DFT results

| Formula | Symmetry | Method | Result |
|---|---|---|---|
| hexagonal Nb₂NiGa₃ | P6₃/mmc | r2SCAN meta-GGA | Bader volume averaged over Nb sites 15.8 Å3; Bader volume averaged over Ni sites 13.5 Å3; Bader volume averaged over Ga sites 14.0 Å3 |
| Rh3InPbS2 | R-3m | r2SCAN meta-GGA | Bader volume averaged over Rh sites 16.7 Å3; Bader volume averaged over In sites 18.2 Å3; Bader volume averaged over Pb sites 21.0 Å3; Bader volume averaged over S sites 19.7 Å3 |